Calculated properties

Calculations on Ge substituting for Si in hexagonal WSi2 (P6222) (1 in 18) with r2SCAN+D3(BJ)-ATM yield a ΔE_sub of 0.9 eV. Calculations on Si-site Li in andalusite (Al2O5Si) (1/4 substitution) with GGA-PBEsol yield a ΔE_sub of 10.0 eV. With GGA-PBEsol, we obtain for Te-site Bi in tetragonal SbTeU (P4/nmm, no. 129) (1/8 substitution) a ΔE_sub of 1.3 eV. Calculations on Pt-site Pd (10-fold site) in monoclinic Pt2ScY (P21/m, no. 11) (1/16 substitution) with r2SCAN meta-GGA yield a ΔE_sub of 0.8 eV. With r2SCAN meta-GGA, we obtain for Li substituting for Cu (next to 10 Cu and 2 Rh) in RhCu8 (I4/mmm) (1 in 24) a ΔE_sub of -0.2 eV. With MACE-MPA-0 (machine-learned potential), we obtain for Nb substituting for Ti in Ti2MoGe6 (C222) (1 in 8) a ΔE_sub of 0.3 eV. With MACE-MPA-0 (machine-learned potential), we obtain for P substituting for Te (site 6 of 7) in Zr3TiSeTe7 (P3m1) (1 in 21) (remark: doubtful: it includes the strain energy of another functional's geometry) a ΔE_sub of 0.7 eV. With DFT-LDA, we obtain for S substituting for Se in Sc2Se (P63/mmc) (1 in 8) a ΔE_sub of -0.8 eV.